r2SCAN meta-GGA predicts that Ba9Nb2(N3)N9 (space group P-1, #2) has a Bader partial charge averaged over Ba sites of 1.36 e, a Bader partial charge averaged over Nb sites of 2.16 e and a Bader partial charge averaged over N sites of -1.38 e.